Calculated properties

Formula; Symmetry; System; Method; Result; lab value
BaAg2SiSTe3; #1; -; rSCAN; "calculated largest eigenvalue gap in the neighborhood of the Fermi level 0.800 eV; calculated gap between the highest occupied and lowest unoccupied levels 0.800 eV"; -
VTe2H; #160; neutral vacant H site, 28-atom supercell; B3LYP; "calculated largest eigenvalue gap in the neighborhood of the Fermi level 1.194 eV; calculated gap between the highest occupied and lowest unoccupied levels 1.194 eV; net μ_spin per cell 1 μB; maximum local spin moment 0.513 μB"; -
Bi2S2Te; #160; substitutional Sb impurity at the Bi site (next to 3 S and 3 Te), site fraction 1/14; DFT-LDA; "calculated largest eigenvalue gap in the neighborhood of the Fermi level 0.722 eV; calculated gap between the highest occupied and lowest unoccupied levels 0.722 eV"; -
Cs3ZnH5; #140; substitutional Hg impurity at the Zn site, site fraction 1/4; r2SCAN meta-GGA; "calculated largest eigenvalue gap in the neighborhood of the Fermi level 3.145 eV; calculated gap between the highest occupied and lowest unoccupied levels 3.145 eV"; -
K2Li2SeTe; #99; substitutional Bi impurity at the Te site, site fraction 1/4; HSE06 hybrid DFT; "calculated largest eigenvalue gap in the neighborhood of the Fermi level 1.721 eV; calculated gap between the highest occupied and lowest unoccupied levels 0.000 eV; net μ_spin per cell 1 μB; maximum local spin moment 0.358 μB"; -
Sb2Te3; #43; substitutional Pb impurity at the Sb site, site fraction 1/12; r2SCAN-L; "calculated largest eigenvalue gap in the neighborhood of the Fermi level 0.315 eV; calculated gap between the highest occupied and lowest unoccupied levels 0.000 eV"; Sb2Te3 (phase not stated): band gap 0.3 eV (approximate value, p-type)
CaSeO4; #64; substitutional S impurity at the O site (site 1 of 3), site fraction 1/16; TASK; "calculated largest eigenvalue gap in the neighborhood of the Fermi level 4.342 eV; calculated gap between the highest occupied and lowest unoccupied levels 4.342 eV"; -
LuH2O2Cl; #62; substitutional N impurity at the O site (site 2 of 2), 12.5% N-doped; r2SCAN meta-GGA; "calculated largest eigenvalue gap in the neighborhood of the Fermi level 3.053 eV; calculated gap between the highest occupied and lowest unoccupied levels 1.244 eV"; -